compound & symmetry & case & method & remark & result \\
\hline
three-step thermal ALD of W on the W(110) surface with sequential W(CO)$_6$, O$_3$ and H$_2$ exposures & - & doses: 10 Pa for 2 s then 100 Pa for 10 s then 100 Pa for 10 s, with 5 s purges & a mean-field microkinetic model on r2SCAN+rVV10//rev-vdW-DF2 (worse than guessing on published processes) & this model missed its lab check; the model has no sink for the precursor's carbon, so any that stays limits growth; saturation is unsure, as dense layers rebuild the surface; self-limited growth, with solid W17O47 favoured & net W growth per cycle (200 °C) 1.1 atoms/nm² \\
amorphous Ti$_{35}$Al$_{15}$N$_{50}$ with one Ti atom replaced by Sb & - & avg. over sites & r2SCAN & a learned potential made the glass & Bader charge of Sb 0.46 e; Bader volume of Sb 22.0 Å³; magnetic moment of Sb 0 μB; distance from Sb to its nearest atom 2.09 Å \\
Ge(110) surface with each topmost Ge atom bonded to one H atom & - & etch step (*Ge)(*GeH)2Ge• + Cl2(g) → (*Ge)(*GeH)2GeCl + Cl(g) (the dangling bond taking Cl from Cl2), 1.36 nm² slab model & rev-vdW-DF2//r2SCAN+rVV10 & not checked against measurements; without the halogen atom's spin-orbit coupling & adsorption energy before reaction (negative if bound) -0.30 eV \\
gas-phase formation of Ta(CH$_3$)$_2$(PH$_2$)Cl$_2$ and CH$_4$ from Ta(CH$_3$)$_3$Cl$_2$ and PH$_3$ by protonolysis & - & - & ωB97M-V//ωB97X-D3(BJ) & - & Eckart tunneling factor at the highest transition state (100 °C) 1.8; Eckart tunneling factor at the highest transition state (200 °C) 1.4; Eckart tunneling factor at the highest transition state (300 °C) 1.3; Eckart tunneling factor at the highest transition state (400 °C) 1.2 \\
F occupying the oxygen site in a-Ga$_2$O$_3$ & - & O site, originally CN = 3 with r(O–Ga) = 1.82, 1.84, 1.89 Å & HSE06 & a learned potential made the glass; not checked against measurements; one site in one model & Fermi level, counted upwards from the conduction band minimum, at which the ion takes two electrons and parts into a neutral O vacancy and a distant ion (charge +1) -0.16 eV \\
amorphous indium gallium oxide with an atomic In:Ga ratio of 1:2 & - & Ga atom (neighbours O at 1.89, 1.92, 1.97 and 2.13 Å; H at 1.68 Å; nearest metal Ga at 3.02 Å; 1.68 Å from the defect) at an O vacancy with one H 3.6 Å away (charge -1; as H on metal; the missing O was bonded to 1 In and 2 Ga; the metals nearest to the vacant site are In at 1.5 Å, Ga at 1.7 Å, In at 2.5 Å, Ga at 3.0 Å and Ga at 3.3 Å) & r2SCAN ΔSCF & not checked against measurements; a learned potential made the glass; metals trap two of the electrons, and in HSE06 such forms are almost never as stable as charge +1; without the cell's charged background, about 0.2 eV higher per unit of positive charge & core-level Ga 2p binding-energy shift (relative to its element's mean in the defect-free film) 0.06 eV \\
non-crystalline SiC hydrogenated to 42 at.% H (cell formula Si$_{40}$C$_{44}$H$_{60}$) & - & reaction Si-CH3 + H2S → Si-SH + CH4 of one molecule with one Si-CH3 bond, typical Si–C bond of 1.86 Å, with 4 C around the attacked Si and 3 H plus 1 Si on the leaving C, at angles of 107°, 113° and 114° to the bond, after reaction & r2SCAN+rVV10 & the glass is a bond-switching model & distance from the attacked Si to the molecule's S 2.13 Å \\
cubic yttrium(III) oxide & - & interstitial hydrogen atom neighboring interstitial oxygen (H$_{\mathrm{i}}$–O$_{\mathrm{i}}$), charge -1, C1 symmetry, local vibrational mode: the highest of 5, mainly a stretch of O-H & PBEsol at r2SCAN's lattice & rough, as the stretch pulls hard on its neighbours & harmonic wavenumber 2331 cm-1 \\
ZrB2 & P6/mmm & Ca on Zr's site & r2SCAN & not checked against measurements; may not be converged with the cell's size & solution energy (against bulk Ca and bulk Zr) 2.56 eV \\
Cl/Si(100)-(2×1) (two Cl per dimer, one on each atom) & - & one impact of a neutral 25 eV Cl atom, θ$_i$ = 0°, b = 1.91 Å from Si at −1.2 Å and 0.14 Å from Si at −2.5 Å relative to the top, T$_{slab}$ = 0 K, at max force on the projectile & r2SCAN & not checked against measurements; one trajectory, not a mean & potential energy (relative to the slab at rest and the projectile far away) 11.10 eV \\
surface dissociation step Al(CH$_3$)F* + * → Al(CH$_3$)* + F* on Al/Ru-terminated RuAl(110) & - & - & optB88-vdW//rev-vdW-DF2 & this method puts whole depositions too far uphill & reaction energy (each species adsorbed separately) 0.44 eV \\
amorphous In-Ga-Zn oxide (In:Ga:Zn = 2:1:2) & - & In atom (with a share of the trapped electrons; neighbours O at 2.18 and 2.19 Å; nearest metal Zn at 3.06 Å; 3.56 Å from the defect) at interstitial H (charge -1; as a hydroxyl; nearest metals Zn at 2.4 Å, In at 2.5 Å, Zn at 2.6 Å, Zn at 3.0 Å and In at 3.0 Å) & LAK on r2SCAN geometries & such values missed their lab check, which had only other elements; a learned potential made the glass; it may ionize in a larger cell; metals trap two of the electrons, and in HSE06 such forms are almost never as stable as charge +1; includes a lasting rearrangement of the glass & quadrupole coupling C_Q of ¹¹⁵In 350 MHz; field-gradient asymmetry η 0.50 \\
orthorhombic Hf0.5Zr0.5O2(100) on amorphous SiO2 & - & Si atom (bonded to 3 O at 1.74 to 1.93 Å; 3.2 Å from the defect's centre; 1.1 Å into the amorphous SiO2 from the interface) at an O vacancy with 2 La in place of Hf and Zr beside it (charge -2; 0.8 Å into the orthorhombic Hf0.5Zr0.5O2 from the interface) in a stack & r2SCAN ΔSCF on HSE06 geometries & atoms' shifts narrowly missed their lab check; one small model of the interface; the alloy is an ordered stand-in; the frozen core made Si's shifts 12% too large in test molecules & core-level Si 2p binding-energy shift (relative to the mean line inside the amorphous SiO2 without the defect) -2.50 eV \\
B adatom on Ni(100) & - & - & r2SCAN+rVV10 & this method missed its lab check on barriers & hopping diffusion barrier in the easiest direction 1.037 eV \\
amorphous indium zinc oxide with an atomic In:Zn ratio of 5:1 & - & In atom (bonded to 5 O; to 6 O without the defect; 2.65 Å from the defect) at an O vacancy (charge 0; the missing O was bonded to 4 In; nearest metals In at 1.9 Å, In at 2.3 Å, In at 2.5 Å, In at 2.7 Å and Zn at 3.1 Å) & r2SCAN & such values missed their lab check, which had only other elements; a learned potential made the glass; it may ionize in a larger cell & quadrupole coupling C_Q of ¹¹⁵In 276 MHz; field-gradient asymmetry η 0.64 \\
interstitial Cl in amorphous InGaZnO4 of low density (5.24 g/cm³) & - & - & HISS & a learned potential made the glass; not checked against measurements; a lower hop is often missed; one hop doesn't show how mobile it is & standard deviation over sites of the lowest single-hop barrier (charge -1, Cl moves to another place) 0.42 eV \\
H$_{12}$Si$_{108}$ model of a-Si:H with 10% H & - & reaction Si-Si + H2S → Si-SH + H-Si of one molecule with one Si-Si bond, one 2.29 Å bond taken as representative, with the attacked Si bonded to 1 H and 3 Si and the leaving Si bonded to 4 Si at angles of 103°, 113° and 123° to the bond & r2SCAN+rVV10 & barely checked against measurements; a learned potential made the glass; some cells of the glass have a lower form; probably about 0.2 eV too low, to judge by coupled cluster on molecules; the attacked bond doesn't fully break & transition-state energy (relative to the free gas and the empty glass) 1.75 eV \\
a 6-atom Fe cluster on β-Si3N4(10-10) with 4.5 NH2 and 4.5 NH per nm² & - & lowest form found, unreacted with the surface & rev-vdW-DF2 & the same calculation in r2SCAN+rVV10 missed its lab check; may include a change of the surface itself; rests on an intact structure that is metastable against reacting with the surface & binding energy per atom against isolated adatoms (positive if bound) 2.01 eV; energy to detach one atom as an isolated adatom 2.37 eV \\
subsurface interstitial H under the Si/Ti-terminated C54-TiSi$_2$(131) surface & - & lattice labelled with a < b < c, θ = 1.4 H atoms nm⁻², preferred site no more than 2.15 Å deep & r2SCAN+rVV10 on rescaled rev-vdW-DF2 geometries & the same calculation in rev-vdW-DF2 missed its lab check on pure metals & absorption energy (H taken from gaseous ½ H2, negative if exothermic) 0.41 eV; energy relative to H on the surface 0.71 eV \\
diffusion of subsurface S toward the Si-terminated IrSi(011) surface & - & lattice setting b < a < c, 1.3 × 10¹⁴ S atoms/cm², initial state the most stable site at depth ≤ 2.15 Å, final state the most stable surface site & rev-vdW-DF2 & not checked against measurements; metastable, as a structure with a displaced host atom lies over 1 eV lower; a whole plane shifted sideways, so it may depend on the slab's size; a lower route may have been missed; the saddle leads to a state with a displaced host atom & overall barrier (without zero-point energy) 0.43 eV; zero-point correction to the barrier -0.03 eV; rate prefactor (300 °C) 9.8e+12 s⁻¹ \\
ZrSiO4 & I41/amd & Be migration by the interstitial mechanism, path: the lowest for long-range travel along one line, charge +2 & r2SCAN & not checked against measurements & lowest principal value of the saddle's elastic dipole less the ground state's orientation average (positive if it expands the crystal) -3.0 eV; middle principal value of the saddle's elastic dipole less the ground state's orientation average (positive if it expands the crystal) 1.0 eV; highest principal value of the saddle's elastic dipole less the ground state's orientation average (positive if it expands the crystal) 4.1 eV \\
amorphous gallium zinc oxide with an atomic Ga:Zn ratio of 1:1 & - & O atom (bonded to 1 Ga and 2 Zn; 3.34 Å from the defect) at interstitial H (charge -1; as H on metal; nearest metals Ga at 1.5 Å, Zn at 2.8 Å, Zn at 2.9 Å, Ga at 3.1 Å and Ga at 3.2 Å) & LAK on r2SCAN geometries & such values missed their lab check; a learned potential made the glass; usually not the lowest form at this charge; the sign means little, as η is near 1 & quadrupole coupling C_Q of ¹⁷O -3.80 MHz \\
H loss from cyclo[CH$_2$CH$_2$CH$_2$CH$_2$CH$_2$CH]* to the surface, giving cyclo[CH$_2$CH$_2$CH$_2$CH$_2$CHCH]* + H*, on Ir(100) & - & - & r2SCAN+rVV10//rev-vdW-DF2 & not checked against measurements & reaction energy (each species adsorbed separately) -0.71 eV \\
VN (vanadium mononitride) & P-6m2 & nickel diffusion by exchange with a vacancy, N-substitutional, in a pair with V_N, rich limits at Δμ$_i$ = 0 or zero vacancy formation energy, whichever is reached first, without other compounds & r2SCAN & this method missed its lab check; a lower path may be missing; diffusion in real samples may be far faster & activation energy of diffusion with equilibrium vacancies (V-rich) 3.63 eV; activation energy of diffusion with equilibrium vacancies (N-rich) 6.34 eV \\
HfN & Fm-3m & V migration by the vacancy mechanism, on Hf's site, paired with a vacancy of Hf, rich limits set by the pure elements or spontaneous vacancies, ignoring other compounds & PBEsol on r2SCAN geometries & the same calculation in r2SCAN missed its lab check; diffusion in real samples may be far faster & activation energy of diffusion with equilibrium vacancies (Hf-rich) 5.62 eV; activation energy of diffusion with equilibrium vacancies (N-rich) 3.72 eV \\
free-standing (001) slab of polar orthorhombic (Pca21) ZrO$_2$ with 6 cation layers & - & polar axis along c, 1×2 supercell (53 Å²) with 2 OH⁻ adsorbed on the positive surface and 2 H⁺ on the negative surface, 2 Gd substituting for Zr and 1 oxygen vacancy, dopants in the outermost cation layer of the positive polar surface & PBEsol on r2SCAN+rVV10 geometries & the same calculation in r2SCAN+rVV10 missed its lab check; includes a lasting rearrangement of the host; the doped film is only metastable with the dopants in the middle; includes a rearrangement of a face with the dopants in the middle & segregation energy from the film's middle (negative if favorable) -0.150 eV per Gd \\
interstitial H in amorphous Ga-Zn oxide (Ga:Zn = 2:1) & - & 168-atom sample no. 7 & DD-PBE0 + transition-state theory with r2SCAN prefactors & a learned potential made the glass; the activation energy is too high, to judge by measurements & log10 of the defect's diffusivity in cm²/s (at 100 °C, Fermi level at the conduction band minimum, with trapping at charge -1) -25.5; log10 of the defect's diffusivity in cm²/s (at 200 °C, Fermi level at the conduction band minimum, with trapping at charge -1) -20.7; log10 of the defect's diffusivity in cm²/s (at 300 °C, Fermi level at the conduction band minimum, with trapping at charge -1) -17.5; log10 of the defect's diffusivity in cm²/s (at 400 °C, Fermi level at the conduction band minimum, with trapping at charge -1) -15.3 \\
HfO2 on Si(001) & - & O atom (bonded to 2 Si at 1.62 to 1.70 Å with an angle of 133°; 1.6 Å from the defect's centre; 0.1 Å into the Si from the interface) at a Si dangling bond (backed by two Si and one O) (charge +1; 0.9 Å into the Si from the interface) in a stack & PBEsol ΔSCF on HSE06 geometries & atoms' shifts narrowly missed their lab check; one small model of the interface; includes this model's interface dipole & core-level O 1s binding-energy shift (relative to the mean line inside the amorphous HfO2 without the defect) 1.28 eV; initial-state part of the O 1s shift (relative to the mean line inside the amorphous HfO2 without the defect) 1.60 eV; final-state (screening) part of the O 1s shift (relative to the mean line inside the amorphous HfO2 without the defect) -0.32 eV \\
step in which adsorbed CCCHCHO and adsorbed O react to give adsorbed CCCHCO and adsorbed OH on Rh(100) & - & - & rev-vdW-DF2 & - & C-H distance in the transition state (breaking bond) 1.40 Å; H-O distance in the transition state (forming bond) 1.18 Å; magnitude of the transition state's imaginary frequency (rigid slab) 1222 cm-1; net Bader charge on the adsorbate in the transition state -1.34 e; zero-point correction to the forward barrier -0.12 eV \\
Mo & Im-3m & ordered alloy with Ir on 1 of 16 Mo sites, neutral Mo15Ir cell of symmetry Pm-3m & RPBE & - & mean lattice constant a (of the host's cell) 3.171 Å \\
sinoite (disilicon dinitride oxide) & - & substitutional bismuth impurity at the silicon site (Bi$_{\mathrm{Si}}$), charge -2, spin 1/2, about C1 symmetry, nucleus: Si with 1 O at 1.63 Å and 3 N at 1.64 to 1.79 Å, 2.95 Å from the atom with the most spin & HSE06 & this charge is never the stable one; the isotropic part lacks core polarization & principal ²⁹Si hyperfine value (smallest in size) 3.51 MHz; principal ²⁹Si hyperfine value (middle in size) 3.77 MHz; principal ²⁹Si hyperfine value (largest in size) 4.28 MHz \\
N on O's site with added H near the interface of amorphous Al2O3 on amorphous In3GaZn2O8 & - & 0.1 Å into the amorphous In3GaZn2O8 from interface 1 & HISS & one site in one model; not checked against measurements & binding energy (positive if bound) relative to a free H atom (charge +1 before and after) 3.54 eV; binding energy (positive if bound) relative to a free H atom (charge 0 before and after) 4.59 eV; binding energy (positive if bound) relative to a free H atom (Fermi level at the CBM of amorphous In3GaZn2O8) 3.72 eV \\